Simulation summary

crystal & space group & theory & remark & electron effective mass m* [mₑ] \\
\hline
Zn2Hg2SSeTe2 & Fmm2 & DFT (r2SCAN) & doubtful: the gap is so narrow that the bands may be inverted & 0.04 \\